Computed values

Crystal; Case; Theory; Bi-C bond length (avg.) [Å]; Closest approach of hydrogen atoms in different molecules [Å]; Shortest intermolecular C···H distance [Å]; Closest approach of carbon atoms in different molecules [Å]; Shortest intermolecular Bi···C distance [Å]
solid Bi(iPr)3; molecular crystal, space group Pc, 2 formula units per primitive cell; rev-vdW-DF2; 2.324; 2.23; 2.92; 3.58; 3.92